Simulation summary

Within r2SCAN+rVV10//rev-vdW-DF2, adsorbed layer of N atoms on Rh(211) (cell cross-section 1.07 nm^2) (remark: the surface itself rearranges; may be far too high, as forms that rebuild the surface were set aside; the slab's lower magnetic state isn't used) is found to have a mean formation energy per adsorbate (15.0 per nm², against N2(g)) of 0.40 eV.
Within r2SCAN+rVV10//rev-vdW-DF2, N(CH₃)₂* on Al/Ni-terminated NiAl(110) (cell cross-section 0.94 nm^2) (remark: not checked against measurements; a forced packing, past saturation; may be far too high, as forms that rebuild the surface were set aside) is found to have a mean formation energy per adsorbate (8.5 per nm², against CH4(g), NH3(g) and H2(g)) of 3.59 eV.
an overlayer of CH₃C on Si-terminated C49-TiSi₂(021) (a < c < b setting) (cell cross-section 1.36 nm^2) was studied in rev-vdW-DF2 (remark: not checked against measurements; the surface itself rearranges), where its mean formation energy per adsorbate (8.8 per nm², against CH4(g) and H2(g)) equals 2.27 eV and its mean formation energy per adsorbate (11.1 per nm², against CH4(g) and H2(g)) equals 2.61 eV.
Within rev-vdW-DF2, CN-covered Ru/Si-terminated RuSi(110) in the CsCl structure (cell cross-section 0.97 nm^2) (remark: not checked against measurements; the surface itself rearranges; at best metastable in rev-vdW-DF2) is found to have a mean formation energy per adsorbate (12.3 per nm², against CH4(g), NH3(g) and H2(g)) of 3.33 eV.
Within RPBE//rev-vdW-DF2, HCOO overlayer on Mo(321) (cell cross-section 1.11 nm^2) (remark: at best metastable in rev-vdW-DF2; a forced packing, past saturation) is found to have a mean formation energy per adsorbate (13.5 per nm², against H2O(g), CH4(g) and H2(g)) of 2.56 eV.
Within r2SCAN+rVV10//rev-vdW-DF2, CH₃O overlayer on Ru(101̄5) (cell cross-section 1.35 nm^2) is found to have a mean formation energy per adsorbate (10.3 per nm², against CH4(g), H2O(g) and H2(g)) of 0.66 eV and a mean formation energy per adsorbate (11.1 per nm², against CH4(g), H2O(g) and H2(g)) of 0.81 eV.
an adlayer of atomic Ni on Ni-terminated δ-Ni2Si(100) (axes b < a < c) (cell cross-section 1.05 nm^2) was studied in RPBE//rev-vdW-DF2 (remark: not checked against measurements; the surface itself rearranges; lies above a mixture of thinner and denser layers in rev-vdW-DF2), where its mean formation energy per adsorbate (19.1 per nm², against Ni(s)) equals 0.17 eV.
carbon adatom layer on the CoSi(100) surface exposing both cobalt and silicon (cell cross-section 1.17 nm^2) was studied in r2SCAN+rVV10//rev-vdW-DF2 (remark: not checked against measurements; the surface itself rearranges; may be far too high, as forms that rebuild the surface were set aside; the slab's lower magnetic state isn't used), where its mean formation energy per adsorbate (10.2 per nm², against CH4(g) and H2(g)) equals 2.86 eV.
atomic H adlayer on Si-terminated tetragonal MoSi₂(112) (cell cross-section 1.24 nm^2) was studied in r2SCAN+rVV10//rev-vdW-DF2 (remark: not checked against measurements), where its mean formation energy per adsorbate (0.8 per nm², against H2(g)) equals -0.63 eV, its mean formation energy per adsorbate (2.4 per nm², against H2(g)) equals -0.54 eV, its mean formation energy per adsorbate (4.8 per nm², against H2(g)) equals -0.44 eV, its mean formation energy per adsorbate (7.3 per nm², against H2(g)) equals -0.41 eV, its mean formation energy per adsorbate (9.7 per nm², against H2(g)) equals -0.41 eV and its mean formation energy per adsorbate (12.1 per nm², against H2(g)) equals -0.31 eV.
Within rev-vdW-DF2, Si(ads) on NiSi₂(111) with Si termination (cell cross-section 1.15 nm^2) (remark: not checked against measurements; at best metastable in rev-vdW-DF2) is found to have a mean formation energy per adsorbate (16.5 per nm², against SiH4(g) and H2(g)) of 0.07 eV.
Within optB88-vdW//rev-vdW-DF2, Al-terminated γ-TiAl(110) bearing a CH₃CH(CH₂)CH₃ adlayer (cell cross-section 1.37 nm^2) (remark: not checked against measurements; the surface itself rearranges; at best metastable in rev-vdW-DF2) is found to have a mean formation energy per adsorbate (5.8 per nm², against CH4(g) and H2(g)) of 2.71 eV.
the (CH₃)₃CN* adlayer on ε-TaN(101̄1) (N termination) (cell cross-section 1.96 nm^2) was studied in RPBE//rev-vdW-DF2 (remark: not checked against measurements), where its mean formation energy per adsorbate (0.5 per nm², against CH4(g), NH3(g) and H2(g)) equals 2.43 eV, its mean formation energy per adsorbate (1.0 per nm², against CH4(g), NH3(g) and H2(g)) equals 2.41 eV, its mean formation energy per adsorbate (1.5 per nm², against CH4(g), NH3(g) and H2(g)) equals 2.42 eV, its mean formation energy per adsorbate (2.0 per nm², against CH4(g), NH3(g) and H2(g)) equals 2.46 eV, its mean formation energy per adsorbate (2.6 per nm², against CH4(g), NH3(g) and H2(g)) equals 2.63 eV and its mean formation energy per adsorbate (3.1 per nm², against CH4(g), NH3(g) and H2(g)) equals 2.76 eV.
Cl overlayer of adatoms on Si-terminated NbSi₂(101̄2) (cell cross-section 1.53 nm^2) was studied in rev-vdW-DF2 (remark: not checked against measurements; the surface itself rearranges; may be far too high, as forms that rebuild the surface were set aside), where its mean formation energy per adsorbate (12.4 per nm², against Cl2(g)) equals -1.59 eV.
Within rev-vdW-DF2, an adlayer of acac on Al-terminated RuAl(100) (1.07 nm² cell, acac: acetylacetonate) (remark: not checked against measurements; a forced packing, past saturation) is found to have a mean formation energy per adsorbate (5.6 per nm², against CH4(g), H2O(g) and H2(g)) of 4.24 eV.
a cyclopentadienyl (Cp) adlayer on Al/Rh-terminated RhAl(110) (cell cross-section 1.01 nm^2) was studied in rev-vdW-DF2 (remark: not checked against measurements; a forced packing, past saturation), where its mean formation energy per adsorbate (5.9 per nm², against CH4(g) and H2(g)) equals 6.47 eV.
Within optB88-vdW//rev-vdW-DF2, an adlayer of CH2CHCH2 on Si-terminated MnP-type RhSi(011) (axes b < a < c) (1.58 nm² cell) (remark: not checked against measurements) is found to have a mean formation energy per adsorbate (0.6 per nm², against CH4(g) and H2(g)) of 2.11 eV, a mean formation energy per adsorbate (1.9 per nm², against CH4(g) and H2(g)) of 2.18 eV, a mean formation energy per adsorbate (2.5 per nm², against CH4(g) and H2(g)) of 2.21 eV, a mean formation energy per adsorbate (3.8 per nm², against CH4(g) and H2(g)) of 2.28 eV, a mean formation energy per adsorbate (4.4 per nm², against CH4(g) and H2(g)) of 2.31 eV and a mean formation energy per adsorbate (5.1 per nm², against CH4(g) and H2(g)) of 2.36 eV.
Within RPBE//rev-vdW-DF2, an atomic O overlayer on the mixed Sc/Si termination of ScSi(010) (axis convention c < a < b) (cell cross-section 1.16 nm^2) (remark: not checked against measurements; the program warned about an electronic state) is found to have a mean formation energy per adsorbate (0.9 per nm², against O2(g)) of -3.67 eV.
Within RPBE//rev-vdW-DF2, CHC overlayer on Cu(111) (cell cross-section 0.9 nm^2) is found to have a mean formation energy per adsorbate (1.1 per nm², against CH4(g) and H2(g)) of 4.56 eV, a mean formation energy per adsorbate (4.4 per nm², against CH4(g) and H2(g)) of 4.61 eV, a mean formation energy per adsorbate (5.5 per nm², against CH4(g) and H2(g)) of 4.61 eV, a mean formation energy per adsorbate (6.7 per nm², against CH4(g) and H2(g)) of 4.69 eV, a mean formation energy per adsorbate (7.8 per nm², against CH4(g) and H2(g)) of 4.72 eV and a mean formation energy per adsorbate (8.9 per nm², against CH4(g) and H2(g)) of 4.86 eV.
Si-terminated Mo₃Si(110) with an adlayer of SiF (cell cross-section 1.35 nm^2) was studied in r2SCAN+rVV10//rev-vdW-DF2 (remark: not checked against measurements; at best metastable in rev-vdW-DF2), where its mean formation energy per adsorbate (12.6 per nm², against HF(g), SiH4(g) and H2(g)) equals -1.33 eV and its mean formation energy per adsorbate (13.3 per nm², against HF(g), SiH4(g) and H2(g)) equals -1.26 eV.
an adlayer of CHC on Hf/N-terminated HfN(100) (1.03 nm² cell) was studied in r2SCAN+rVV10//rev-vdW-DF2 (remark: not checked against measurements; the program warned about an electronic state), where its mean formation energy per adsorbate (1.0 per nm², against CH4(g) and H2(g)) equals 3.15 eV and its mean formation energy per adsorbate (7.8 per nm², against CH4(g) and H2(g)) equals 3.49 eV.
Within optB88-vdW//rev-vdW-DF2, an adlayer of atomic P on Si-terminated IrSi(011) (axes b < a < c) (1.57 nm² cell) (remark: not checked against measurements) is found to have a mean formation energy per adsorbate (0.6 per nm², against PH3(g) and H2(g)) of -0.64 eV, a mean formation energy per adsorbate (5.1 per nm², against PH3(g) and H2(g)) of -0.85 eV, a mean formation energy per adsorbate (7.6 per nm², against PH3(g) and H2(g)) of -0.85 eV, a mean formation energy per adsorbate (10.2 per nm², against PH3(g) and H2(g)) of -0.85 eV, a mean formation energy per adsorbate (10.8 per nm², against PH3(g) and H2(g)) of -0.81 eV and a mean formation energy per adsorbate (15.3 per nm², against PH3(g) and H2(g)) of -0.58 eV.
CH overlayer on Ir(111) (cell cross-section 1.03 nm^2) was studied in optB88-vdW//rev-vdW-DF2, where its mean formation energy per adsorbate (1.0 per nm², against CH4(g) and H2(g)) equals 0.49 eV, its mean formation energy per adsorbate (3.9 per nm², against CH4(g) and H2(g)) equals 0.58 eV, its mean formation energy per adsorbate (5.8 per nm², against CH4(g) and H2(g)) equals 0.66 eV, its mean formation energy per adsorbate (7.8 per nm², against CH4(g) and H2(g)) equals 0.74 eV, its mean formation energy per adsorbate (9.7 per nm², against CH4(g) and H2(g)) equals 0.83 eV and its mean formation energy per adsorbate (11.6 per nm², against CH4(g) and H2(g)) equals 0.94 eV.
Within optB88-vdW//rev-vdW-DF2, SiH₃ overlayer on Pt(111) (cell cross-section 1.29 nm^2) is found to have a mean formation energy per adsorbate (0.8 per nm², against SiH4(g) and H2(g)) of -1.26 eV, a mean formation energy per adsorbate (1.6 per nm², against SiH4(g) and H2(g)) of -1.28 eV, a mean formation energy per adsorbate (2.3 per nm², against SiH4(g) and H2(g)) of -1.28 eV and a mean formation energy per adsorbate (3.1 per nm², against SiH4(g) and H2(g)) of -1.29 eV.
atomic nitrogen on the Si-terminated (011) face of PtSi (axes b < a < c) (cell cross-section 1.58 nm^2) was studied in optB88-vdW//rev-vdW-DF2 (remark: not checked against measurements; the surface itself rearranges; at best metastable in rev-vdW-DF2; lies above a mixture of thinner and denser layers in rev-vdW-DF2; may be far too high, as forms that rebuild the surface were set aside), where its mean formation energy per adsorbate (2.5 per nm², against N2(g)) equals 0.48 eV, its mean formation energy per adsorbate (5.1 per nm², against N2(g)) equals 0.59 eV, its mean formation energy per adsorbate (6.3 per nm², against N2(g)) equals 0.54 eV and its mean formation energy per adsorbate (7.6 per nm², against N2(g)) equals 0.55 eV.